crystal; system; functional; result
gaseous V(SH); name: (sulfanyl)vanadium; ωB97M-V//ωB97X-D3(BJ); "proportion of V 4s character in the extra electron's orbital in the optimised anion structure 76 %; contribution from outside the free atoms' occupied shells to the extra electron's orbital in the optimised anion 16 %; rms radius of the added electron's orbital at the anion equilibrium geometry 2.6 angstrom"
gaseous V(OiPr)2; name: diisopropoxovanadium; ωB97M-V//ωB97X-D3(BJ); "proportion of V 4s character in the extra electron's orbital in the optimised anion structure 58 %; proportion of V 3d character in the extra electron's orbital in the optimised anion structure 29 %; contribution from outside the free atoms' occupied shells to the extra electron's orbital in the optimised anion 10 %; rms radius of the added electron's orbital at the anion equilibrium geometry 2.5 angstrom"
gaseous VO(OiPr); name: isopropoxooxovanadium; ωB97M-V//ωB97X-D3(BJ); "proportion of V 4s character in the extra electron's orbital in the optimised anion structure 55 %; proportion of V 3d character in the extra electron's orbital in the optimised anion structure 26 %; proportion of O 2p character in the extra electron's orbital in the optimised anion structure 7 %; contribution from outside the free atoms' occupied shells to the extra electron's orbital in the optimised anion 12 %; rms radius of the added electron's orbital at the anion equilibrium geometry 1.9 angstrom"
gaseous V(O)H; name: hydridooxovanadium; ωB97M-V//ωB97X-D3(BJ); "proportion of V 4s character in the extra electron's orbital in the optimised anion structure 42 %; proportion of V 3d character in the extra electron's orbital in the optimised anion structure 27 %; proportion of O 2p character in the extra electron's orbital in the optimised anion structure 7 %; proportion of H 1s character in the extra electron's orbital in the optimised anion structure 4 %; contribution from outside the free atoms' occupied shells to the extra electron's orbital in the optimised anion 19 %; rms radius of the added electron's orbital at the anion equilibrium geometry 1.9 angstrom"